Simulation summary

Q: What does PBEsol (partly with r²SCAN force constants) + T-matrix give for As on Al's site in alpha-Al2O3 (R-3c) (charge -2, As relaxed off the site) (remark: not checked against measurements; the defect's scattering is probably a little low; a weak resonance can come from the cell's size)?
A: The resonant frequency of phonon–defect scattering is 2.9 THz.

Task: estimate the HSE06 (partly with r²SCAN force constants) + T-matrix result for C-site Pb (PbC) in 3C-carborundum (F-43m, cubic) (neutral charge state) (remark: not checked against measurements).
Answer: resonant frequency of phonon–defect scattering 3.0 THz

Q: What does PBEsol (partly with r²SCAN force constants) + T-matrix give for O on As's site in zinc-blende GaAs (F-43m) (neutral, 1 unpaired electron, O relaxed off the site) (remark: not checked against measurements; leaves out scattering by the defect's spin or reorientation; rough, as it relaxed to another structure than r2SCAN's; that move may be an artifact of one k-point)?
A: The resonant frequency of phonon–defect scattering is 3.2 THz.

Task: estimate the r²SCAN + T-matrix result for interstitial Al in diamond cubic Si (Fd-3m) (charge +1) (remark: not checked against measurements).
Answer: resonant frequency of phonon–defect scattering 7.2 THz

Task: estimate the r²SCAN + T-matrix result for a C interstitial (C(i)) in wurtzite aluminium nitride (P63mc, hexagonal) (charge state +2) (remark: not checked against measurements; the defect's scattering is probably a little low; a weak resonance can come from the cell's size).
Answer: resonant frequency of phonon–defect scattering 3.7 THz

Task: estimate the PBEsol (partly with r²SCAN force constants) + T-matrix result for a vacancy on P's site in zinc-blende GaP (F-43m) (charge +1) (remark: not checked against measurements; the defect's scattering is probably a little low; a weak resonance can come from the cell's size; a lower structure may have been missed; this charge state may not be the stable one; rough, as an atom is too loosely held to be harmonic).
Answer: resonant frequency of phonon–defect scattering 0.86 THz

Q: What does HSE06 (partly with r²SCAN force constants) + T-matrix give for a Br substitutional (BrC) in diamond (carbon) (charge state +1) (remark: not checked against measurements; from a small supercell, whose images affect the defect strongly; the force constants are rough)?
A: The resonant frequency of phonon–defect scattering is 7.5 THz.

Q: What does PBEsol (partly with r²SCAN force constants) + T-matrix give for H on N's site in beta-Si3N4 (P63/m) (2c (on the threefold axis) N site, charge +2) (remark: not checked against measurements; the defect's scattering is probably a little low; a weak resonance can come from the cell's size; this method makes the pure crystal's conductivity far too high; rough, as a distortion around the defect is nearly unstable)?
A: The resonant frequency of phonon–defect scattering is 3.6 THz.